Calculated properties

magnesium orthogermanate (Cmc21, No. 36); SCAN+rVV10; formation energy: -2.58 eV/atom